Simulation summary

rev-vdW-DF2//r²SCAN+rVV10 gives the reaction H2(g) + Cl* → H* + HCl(g) (exchange with a surface group; the molecule's H atom bonds to the surface group's Cl atom, and the rest of the molecule stays on the surface) at a surface Ga atom on otherwise clean GaSb(110) (a neighbouring Sb bears H, 1.58 nm² cell) (remark: not checked against measurements) an adsorption energy before reaction (negative if bound) of -0.07 eV, a reaction energy (from the separated reactants to the separated products) of 1.14 eV, a reaction energy (from the separated reactants to the adsorbed products, before desorption) of 0.71 eV and a desorption energy of the gaseous product of 0.44 eV.

RPBE//r²SCAN+rVV10 predicts that the reaction In-O-H* + AlMe3 → In-O-AlMe2* + CH4 (next cycle's ligand exchange; following O-H* + InMe3 → O-InMe2* + CH4 and then O-InMe2* + H2O → O-InMe(OH)* + CH4 and then O-InMe(OH)* + H2O → O-In(OH)2* + CH4; the grafted In is bonded to one O and one OH of the surface) on (101) face of α-cristobalite (SiO2) bearing 4.9 single silanols (≡Si–OH) per square nanometre (periodic cell with a 1.63 nm² cross section) (remark: not checked against measurements; the starting surface has a lower form) has an adsorption energy before reaction (negative if bound) of -1.04 eV, a reaction energy (from the separated reactants to the separated products) of -1.62 eV, a reaction energy (from the separated reactants to the adsorbed products, before desorption) of -1.54 eV and a desorption energy of the gaseous product of -0.09 eV.

RPBE//r²SCAN+rVV10 predicts that the etch step (*N)2(*NH)SiF + HF(g) → (*N)2SiF2···*NH2 (HF adding across the Si-N back bond (to *NH); biaxially strained by +2%) on β-Si3N4(0001) with 6.0 NH2 and 6.0 NH per nm² (1.56 nm² cell) (remark: not checked against measurements) has an adsorption energy before reaction (negative if bound) of -0.43 eV.

r²SCAN+rVV10 gives the etch step *ZrF + HF(g) → *ZrF-F + H (on 1 O), where F is shared with Zr (HF splitting its H-F bond; once the site has reacted with 1 HF) on bare monoclinic ZrO2(001) (1.07 nm² cell) (remark: not checked against measurements; the surface is metastable, as it has a lower form) an adsorption energy before reaction (negative if bound) of -0.86 eV and a reaction energy (from the separated reactants to the product) of -2.57 eV.

RPBE//r²SCAN+rVV10 gives the ligand transfer F* + Zn(C2H5)2 → C2H5* + ZnF(C2H5), which hands C2H5 to a top Al atom (originally bonded to 5 F) on amorphous AlF3 (1.39 nm² cell) (remark: not checked against measurements; one site of one small amorphous model) an adsorption energy before reaction (negative if bound) of 0.28 eV, a reaction energy (from the separated reactants to the separated products) of 0.66 eV, a reaction energy (from the separated reactants to the adsorbed products, before desorption) of 0.85 eV and a desorption energy of the gaseous product of -0.19 eV.

HSE06-D3(BJ)//r²SCAN+rVV10 predicts that the reaction C3H8(g) → CH(CH3)2* + H* (dissociative adsorption; CH(CH3)2 goes to the Al atom and H to the N atom) at two top atoms that face each other across a trough (bare Al and bare N) on clean AlN(10-10) surface (periodic cell with a 1.23 nm² cross section) (remark: not checked against measurements) has an adsorption energy before reaction (negative if bound) of -0.70 eV and a reaction energy (from the separated reactants to the product) of -1.21 eV.

r²SCAN+rVV10 gives the reaction O-H* + SiCl4 → O-SiCl3* + HCl (first ligand exchange) on hydroxylated monoclinic HfO2(-111), with 2.3 terminal OH, 2.3 bridging OH and 2.3 H2O per nm² (1.31 nm² cell) (remark: not checked against measurements; includes a rearrangement of the surface; other bonds change too; that state lies past the path's highest saddle) an adsorption energy before reaction (negative if bound) of -1.44 eV.

rev-vdW-DF2//r²SCAN+rVV10 gives the reaction NH3(g) → NH2* + H* (dissociative adsorption) at the two atoms of the upper terrace's last dimer (bare Si and bare Si) on clean Si(001)-(2×1) terraces separated by rebonded SB steps (4.73 nm² slab cell) (remark: not checked against measurements; the steps were kept buckled, though a level form with spins is lower in some methods) an adsorption energy before reaction (negative if bound) of -1.42 eV and a reaction energy (from the separated reactants to the product) of -1.98 eV.